compound & space group & system & theory & remark & result \\
\hline
Sr5Se4S & I4/mmm & - & r2SCAN+rVV10 & - & highest phonon frequency 260 cm-1; highest longitudinal phonon frequency at gamma 260 cm-1; mean phonon frequency 128 cm-1; Debye temperature of the mean phonon frequency 245 K; widest phonon gap 0 cm-1; zero point energy 23.8 meV/atom \\
NaEuGeO$_{4}$ & Pnma & temp. 600 K & r2SCAN & - & lattice thermal conductivity 1.9 W/(m K); isotopically pure lattice thermal conductivity 2.0 W/(m K); lattice thermal conductivity in 100 nm grains 1.6 W/(m K); lattice thermal diffusivity 0.72 mm²/s; isochoric heat capacity 2.70 MJ/(m³ K); heat capacity weighted anharmonic linewidth percent of frequency 5.6 \\
SrMgH$_{4}$ & Cmc2$_{1}$ & electron transport & r2SCAN + SOC & - & Seebeck coefficient at 300 K (doping 1e+18 per cm³) -567 μV/K; Seebeck coefficient at 300 K (doping 1e+19 per cm³) -371 μV/K; Seebeck coefficient at 300 K (doping 1e+20 per cm³) -192 μV/K; Seebeck coefficient at 300 K (doping 1e+21 per cm³) -66 μV/K \\
chromium arsenate (CrAsO$_{4}$) & Pnma & temp. 600 K & r2SCAN+U & - & lattice thermal conductivity within one 100 nm grain (a) 5.3 W/(m K); lattice thermal conductivity within one 100 nm grain (b) 6.5 W/(m K); lattice thermal conductivity within one 100 nm grain (c) 5.5 W/(m K) \\
Cu$_{3}$TeS$_{3}$F & R3m & - & HSE06 & - & electronic permittivity 7.13; refractive index 2.67; birefringence 0.460; reflectance below the gap 0.207; electronic polarisability 23.7 Å³ per formula unit \\
cadmium selenide (CdSe) & R3m & electron transport & r2SCAN + SOC & - & Seebeck coefficient at 600 K (doping 1e+18 per cm³) -296 μV/K; Seebeck coefficient at 600 K (doping 1e+19 per cm³) -127 μV/K \\
BiAsTe$_{3}$ & P2$_{1}$/m & - & r2SCAN + SOC & The undoped crystal's own electrons and holes change the coefficient by 10 μV/K or more up to 10¹⁸ per cm³ at 300 K, up to 10²⁰ at 600 K and up to 10²⁰ at 900 K, and the second set's often at heavier doping and lower temperature too. Those values, of which some even have their sign reversed, hang on the gap, and on giving electrons and holes the same relaxation time. r2SCAN usually makes a gap too narrow. HSE06 gives these bands a gap of 0.40 eV & undoped conductivity over relaxation time (best conducting, 300 K) 0.027 ×10¹⁸ per Ω m s; undoped conductivity over relaxation time (best conducting, 600 K) 1.0 ×10¹⁸ per Ω m s; undoped conductivity over relaxation time (best conducting, 900 K) 3.9 ×10¹⁸ per Ω m s; undoped conductivity over relaxation time (second, 300 K) 0.020 ×10¹⁸ per Ω m s; undoped conductivity over relaxation time (second, 600 K) 0.92 ×10¹⁸ per Ω m s; undoped conductivity over relaxation time (second, 900 K) 3.8 ×10¹⁸ per Ω m s \\
Sr2Ag3RuO6 & C2/m & - & HSE06 & - & electronic permittivity 5.04; refractive index 2.24; birefringence 0.221; reflectance below the gap 0.147; electronic polarisability 27.2 Å³ per formula unit \\